Simulation summary

ordered BiSbS0.5Te2.5 [Cm], neutral Sb-on-Te antisite (SbTe) (site 5 of 5), 30-site supercell by r2SCAN+D3(BJ) -> average nearest-neighbor outward relaxation at the defect site -0.105 Å, largest displacement of a host atom 0.109 Å
Ba2MgAu4Si3 [P-4m2], neutral interstitial N (N_i), 40-atom simulation cell, with respect to the elemental phases by r2SCAN+SOC (remark: doubtful: it includes the strain energy of another functional's geometry) -> E_f -0.06 eV